Computed values

Calculations on the (010) surface of IrPdSi2 (P21/m) (7.0 Å film) with hybrid DFT (HSE06) yield a mean density of states in a window of roughly ±0.2 eV centred on EF of 0.343 states/eV per atom.
With HSE03, we obtain for the (100) facet of orthorhombic AgInBi (Immm, #71) (4.2 Å slab) a mean density of states in a window of roughly ±0.2 eV centred on EF of 0.451 states/eV per atom.
With MS0, we obtain for the (001) facet of alpha-YC2 (15.4 Å slab) a mean density of states in a window of roughly ±0.2 eV centred on EF of 0.308 states/eV per atom.
With r²SCAN+SOC, we obtain for the (101) surface of PdZnIn4 (P4/mmm) (14.8 Å film) a mean density of states in a window of roughly ±0.2 eV centred on EF of 0.402 states/eV per atom.
With r²SCAN+D3(BJ)-ATM+SOC, we obtain for the (10-10) facet of hexagonal La6RhSn2 (P-62m, #189) (14.7 Å slab) a mean density of states in a window of roughly ±0.2 eV centred on EF of 1.052 states/eV per atom.
With DFT (r2SCAN), we obtain for the (10-10) facet of rhombohedral Mg2YPd4Al (R-3m, #166) (5.2 Å slab) a mean density of states in a window of roughly ±0.2 eV centred on EF of 0.430 states/eV per atom.
With BEEF-vdW, we obtain for the (010) facet of monoclinic NbMo5 (C2/m, #12) (4.5 Å slab) a mean density of states in a window of roughly ±0.2 eV centred on EF of 1.228 states/eV per atom.
Calculations on a (100) film of MgYAl4 (about 9 Å thick ({11-20} on the underlying hexagonal axes), with Zn for the outermost Mg) with DFT (PBEsol) (remark: doubtful) yield a mean density of states in a window of roughly ±0.2 eV centred on EF of 0.449 states/eV per atom.